Calculated properties

ωB97M-V//r²SCAN+rVV10 gives MoO$_{2}$Cl$_{2}$ adsorbed on germanium (100)-(2×1) terminated with one H per dimer atom (coverage 0.78 per nm², intact) (remark: not checked against measurements; at best metastable, as a reacted form is lower in r2SCAN+rVV10) a binding energy to the surface (negative if bound) of -0.52 eV.
RPBE//rev-vdW-DF2 gives CuO adsorbed on Cu(111) (remark: the same calculation in rev-vdW-DF2 missed its lab check) a ΔE$_{ads}$ (negative for stable adsorption) of -3.12 eV and a formation energy, ΔE$_{form}$, using solid Cu, H$_{2}$O gas and H$_{2}$ gas as references of 1.93 eV.
rev-vdW-DF2//r²SCAN+rVV10 gives MeOH adsorbed on amorphous Si2N2O with 1.7 NH2, 3.4 OH and 3.4 NH per nm² (coverage 0.85 per nm², intact) (remark: not checked against measurements; one small patch, and a learned potential made the glass; the surface is metastable, as it has a lower form) a binding energy to the surface (negative if bound) of -0.92 eV.
rev-vdW-DF2//r²SCAN+rVV10 predicts that CoCp2 adsorbed on Si(111), with one H on each top Si atom (coverage 0.87 per nm², intact) (remark: not checked against measurements; the gap nearly closes, so it's sensitive to the cell and method) has a binding energy to the surface (negative if bound) of -0.46 eV.
r²SCAN+rVV10 gives SiH$_{4}$ on the (0001) face of low-quartz SiO$_{2}$ bearing 9.7 geminal silanol groups per nm² (coverage 0.70 per nm², intact) (remark: this method missed its lab check) a binding energy to the surface (negative if bound) of -0.21 eV.
HSE06-D3//r²SCAN+rVV10 gives clean Cu$_{2}$O(111) with adsorbed RuO$_{4}$ (coverage 0.81 per nm², intact) (remark: not checked against measurements; partly dissociated, with a bond stretched by over 18%; a bond of the surface opens) a binding energy to the surface (negative if bound) of -1.75 eV.
optB88-vdW//rev-vdW-DF2 predicts that the H$_{2}$ adsorbate on the NiAl(110) slab with mixed Al–Ni termination and a pre-existing Cl adlayer of 8.5 atoms/nm² (0.94 nm² cell) (remark: the same calculation in rev-vdW-DF2 missed its lab check on clean surfaces) has a ΔE$_{ads}$ (negative for stable adsorption) of -0.06 eV and a coverage-induced change in adsorption energy from the clean surface (positive if weaker) of -0.01 eV.
RPBE-D3//r²SCAN+rVV10 predicts that OH adsorbed on amorphous InGaZnO4 with 6.9 OH per nm² (coverage 0.86 per nm², intact) (remark: not checked against measurements; one small patch, and a learned potential made the glass; the surface is metastable, as it has a lower form) has a binding energy to the surface (negative if bound) of -1.13 eV.